DFT results

AlTe (P63/mmc) was studied in rev-vdW-DF2, where its net magnetic moment equals 0.00 μB/atom.
Within r2SCAN+rVV10, a C interstitial defect (C_i) in HgCd4Te5 (#160) (remark: with the framework broken) is found to have a binding energy of one added C atom of -4.63 eV.